We ran PBEsol+DMFT on a Mn_Ru center in rock-salt ruthenium monohydride (substituted fraction x = 1/16) and found that its largest local d moment surviving at long times in the paramagnet is 2.671 μB and its max. instantaneous d moment is 3.128 μB.
We ran r2SCAN+D3(BJ) on zirconium(IV) telluride in #186 and found that its V/N is 31.5 A^3/atom.
We ran PBEsol on the (110) surface of CaCuO2 in Cmmm (18.9 Å film) and found that its surface formation energy is 1.19 J m-2.
We ran PBEsol on an In_Pb center (site 2 of 3) in ordered PbSe0.75Te0.25 in #44 (substituted fraction x = 1/16) and found that its substitution energy is 0.38 eV.